DFT results

DLPNO-CCSD(T)/CBS//B3LYP-D4 plus ωB97M-V/SMD solvation gives the aqueous cleavage of the Si-Ge bond of SiHF2-GeH3 (a cluster model of SiGe) by water (3 further explicit waters, in pure water, associative path) (remark: this method missed its lab check; the change with temperature is unreliable; ωB97M-V's barriers for Ge and SiGe are far above those from measured etch rates) a log10 of the per-bond transition state theory rate in s⁻¹ at 80 °C in pure H2O of 1.2 and a log10 of the per-bond transition state theory rate in s⁻¹ at 160 °C in pure H2O of 2.0.

scalar-relativistic CCSD(T) gives a pair of neutral Tc and W atoms in vacuum (head-on approach along the lowest potential curve found, at the stated c.m. energy) (remark: not checked against measurements; lacks spin-orbit coupling, which matters here) a r_min at 3 eV of 1.590 Å, a r_min at 10 eV of 1.494 Å, a r_min at 30 eV of 1.351 Å and a r_min at 100 eV of 1.146 Å.

PBEsol on r²SCAN+rVV10 geometries predicts that a free-standing (011) slab of polar orthorhombic (Pca21) ZrO₂ with 8 cation layers (polar along c, each face carrying 5 H₂O per 38 Å² surface cell) (remark: not checked against measurements; some molecules are loosely bound and turn easily; sensitive to the arrangement of H) has an E_vac at the face with positive polarisation charge referenced to E_vac at the face with negative polarisation charge of -1.89 eV.

r²SCAN+rVV10 gives a gain peak (mostly the rock of CH3 bonded to N; the higher in wavenumber of 2 such) in the infrared difference spectrum (after less before, reacting groups only, field normal to the surface, 20 cm-1 line width) of the step O-H* + SiMe3(NMe2) → O-SiMe2(NMe2)* + CH4 on a-SiO₂ terminated by OH at an areal density of 4.1 nm⁻² (simulation cell of 1.5 nm²) (remark: such values missed their lab check in r2SCAN+rVV10; one small patch, and a learned potential made the glass; noisy force constants; the product may have lower forms) a harmonic frequency of 1285 cm-1.

r²SCAN-D4//ωB97X-D3(BJ) gives gaseous BHF2 (name: difluoroborane) (remark: this method's mean absolute error is over its lab check's limit) a vertical ionization energy of 13.74 eV.

HSE gives a Ru dopant on a Ga site (RuGa) in monoclinic Al₇GaN₈ (Cm) (atomically ordered alloy) (remark: less sure for a partly filled d or f shell; the host's gap may be too narrow) a (-1/-2) CTL above the VBM of 4.21 eV and a (-1/-2) CTL below the CBM of 1.02 eV.

r²SCAN-D4//ωB97X-D3(BJ) predicts that the gas-phase reaction HfI4 + Si(OH)(CH3)(OSiH3)2 → Hf(OSi(CH3)(OSiH3)2)I3 + HI (second reactant: a molecular model of a silanol beside a methyl; surface modeled: a low-k organosilicate) (remark: not checked against measurements) has an enthalpy of reaction at 298 K of -35.3 kJ/mol.

rev-vdW-DF2//r²SCAN+rVV10 gives the reaction Si-H* + MoO2Cl2 → Si-(MoO2Cl2·H)* on H-terminated Si(110) (one H per top-layer Si atom) (supercell area of 1.25 nm²) (remark: not checked against measurements) a reaction energy with the products still adsorbed, referenced to the separated reactants of -0.46 eV.

r²SCAN+rVV10 predicts that a 4-atom Al cluster on TiN(111), with a full layer of NH in the places of the next N (lowest form found, unreacted with the surface) (remark: this method missed its lab check; an idealized termination) has an Eb = [n E_adatom/slab − E_cluster/slab − (n − 1) E_slab]/n of -0.20 eV, a dissociation energy for loss of one atom as an isolated adatom of 0.03 eV, a formation energy per atom with respect to bulk metal of 0.38 eV, a mean adsorption energy per atom relative to free atoms (positive = exothermic) of 3.36 eV and a binding energy relative to separate adsorbed clusters of 2 and 2 atoms (positive if bound) of -0.14 eV.

transition-state theory on optB88-vdW//r²SCAN+rVV10 predicts that the reaction C5HF6O2* + H2O → Hhfac + OH* at a full inhibitor layer of hexafluoroacetylacetone (enol) (bound by Hhfac → C5HO2F6* + ½ H2; 2.0 per nm²) on bare (110) face of tungsten (cell footprint 1.48 nm², gas pressure set to 10 Pa) (remark: r2SCAN+rVV10 missed its lab check on layers' densities and losses) has a log10 of the net turnover frequency in s⁻¹ at 150 °C, neglecting competing reactions of -24.3, a log10 of the net turnover frequency in s⁻¹ at 250 °C, neglecting competing reactions of -18.0, a log10 of the net turnover frequency in s⁻¹ at 350 °C, neglecting competing reactions of -13.8 and a log10 of the net turnover frequency in s⁻¹ at 450 °C, neglecting competing reactions of -10.8.

LAK on r²SCAN geometries gives an In atom (neighbours O at 2.11, 2.11, 2.12, 2.14 and 2.17 Å; nearest metal In at 3.15 Å; 3.03 Å from the defect) at an O vacancy (charge +1; the missing O was bonded to 1 In and 2 Zn; nearest metals Zn at 1.8 Å, In at 1.9 Å, Zn at 1.9 Å, Zn at 2.9 Å and In at 3.0 Å) in a-In–Ga–Zn–O with cation ratio In:Ga:Zn = 1:1:4 (remark: not checked against measurements; a learned potential made the glass; the isotropic part lacks core polarization; this form is never the stable one in HSE06) a ¹¹⁵In isotropic hyperfine coupling constant of -23.1 MHz, a ¹¹⁵In hyperfine interaction along the principal axis of weakest coupling of -22.3 MHz, a principal value of A(¹¹⁵In) with the second-largest magnitude of -23.0 MHz and a ¹¹⁵In hyperfine interaction along the principal axis of strongest coupling of -24.0 MHz.

harmonic transition-state theory on r²SCAN+rVV10//rev-vdW-DF2 gives CH₂C* → CH₂* + C* on Ni(111) (remark: the same calculation in rev-vdW-DF2 missed its lab check on barriers) a log10 k_fwd (s⁻¹) at 200 °C of -3.9, a log10 k_fwd (s⁻¹) at 300 °C of -1.0, a log10 k_fwd (s⁻¹) at 400 °C of 1.1 and a log10 of the reverse rate constant in s⁻¹ at 300 °C, per site at unit coverages of 5.7.

r²SCAN-D4//PBE0-D3(BJ) gives the gas-phase reaction Al(N(CH3)2)2(MeCp) → Al(N(CH3)2)(MeCp) + N(CH3)2 (remark: not checked against measurements) a reaction enthalpy at 298 K of 321.5 kJ/mol.

rev-vdW-DF2 on r²SCAN+rVV10 geometries gives the reaction Si-F + HF → Si-F + HF of one molecule with one Si-F bond in fluorosilicate glass (SiOF) with 7% F (modelled as Si36F8O68) (at the bond with the lowest transition state found) (remark: barely checked against measurements; the glass is a bond-switching model; probably about 0.2 eV too low, to judge by coupled cluster on molecules) an activation energy Ea from the lowest-energy pre-reaction state at the bond of 1.28 eV.

r²SCAN+rVV10 gives W adatom on free-standing monolayer 2H-WSe₂ (remark: the same atoms are lower as another defect; not checked against measurements) a binding energy of the free neutral atom to the sheet (positive if bound) of 1.91 eV.

PBE0-D3(BJ)//ωB97X-D3(BJ) gives the dissociative attachment of a free electron to SF₃Cl (gas phase, products SF₃⁻ and Cl) (remark: not checked against measurements) a minimum energy thermochemically required for the reaction at 0 K of -0.42 eV.

scalar-relativistic r²SCAN gives an isolated pair of neutral Ar and Se atoms (lowest electronic state found, positive if the Se end is positive) a dipole moment at R = 0.5 Å of -0.24 D, a dipole moment at R = 0.6 Å of -0.69 D, a dipole moment at R = 0.7 Å of -0.61 D, a dipole moment at R = 0.8 Å of -2.29 D, a dipole moment at R = 0.9 Å of -2.38 D and a dipole moment at R = 1 Å of -2.58 D.

PBEsol + Kubo-Greenwood gives randomly placed P atoms on Al sites in Al (Fm-3m) (5.8 per 100 lattice sites, atoms at rest, averaged over directions) (remark: not checked against measurements) a residual (zero-temperature) resistivity of 11.6 μΩ·cm and a residual resistivity per unit defect concentration of 2.0 μΩ cm per % of sites.

a mean-field microkinetic model on r²SCAN+rVV10//rev-vdW-DF2 (worse than guessing on published processes) gives thermal atomic layer deposition of Mo on Mo(111) from MoCl₅ and NH₃, with MoCl₅ dosed first (doses: 10 Pa for 2 s then 100 Pa for 10 s, with 5 s purges) (remark: this model missed its lab check; saturation is unsure, as dense layers rebuild the surface; no growth of Mo, with solid MoCl2 favoured; that may be false, as this functional puts deposition too far uphill) a net GPC (Mo, 100 °C) of 0.00 atoms/nm² and a net GPC (Mo, 200 °C) of 0.00 atoms/nm².

ωB97M(2)//PBE0-D3(BJ) gives the gas-phase reaction TaCl4Br → TaCl4 + Br a bond dissociation enthalpy at 298 K of 286.9 kJ/mol.

harmonic transition-state theory on rev-vdW-DF2 predicts that AlH₂Cl* → AlH₂* + Cl* on the Al-terminated Al₃Ta(110) surface (remark: this method missed its lab check on barriers) has a log10 k_fwd (s⁻¹) at 200 °C of 7.5, a log10 k_fwd (s⁻¹) at 300 °C of 8.4, a log10 k_fwd (s⁻¹) at 400 °C of 9.1, a log10 of the reverse rate constant in s⁻¹ at 300 °C, per site at unit coverages of 12.4 and a log10 of the reactive sticking coefficient at 300 °C of 0.0.

r²SCAN predicts that a Zn atom (bonded to 5 O; 3.10 Å from the defect) at interstitial H (charge -1; as H on metal; nearest metals Zn at 1.7 Å, In at 1.9 Å, In at 2.6 Å, Zn at 2.7 Å and In at 3.0 Å) in a-In–Ga–Zn–O with cation ratio In:Ga:Zn = 2:1:1 (remark: such values missed their lab check; a learned potential made the glass; usually not the lowest form at this charge) has a ⁶⁷Zn NQCC (C_Q) of 23.8 MHz and an EFG asymmetry parameter η of 0.36.

r²SCAN predicts that an O atom (bonded to 2 In and 1 Ga; 3.74 Å from the defect) at interstitial H (charge +1; as a hydroxyl; nearest metals Ga at 2.4 Å, In at 2.5 Å, Ga at 2.7 Å, Ga at 2.8 Å and In at 3.2 Å) in a-In–Ga–Zn–O with cation ratio In:Ga:Zn = 2:2:1 (remark: such values missed their lab check; a learned potential made the glass) has an oxygen-17 quadrupolar coupling C_Q of 3.72 MHz and an EFG asymmetry parameter η of 0.45.

HSE predicts that Cr on Al's site in CuAu-ordered GaAlAs2 (P-4m2) (an ordered alloy) has a shortest Cr–As bond length, q = -2 of 2.50 Å and an off-centre displacement of the Cr atom at charge -2 of 0.01 Å.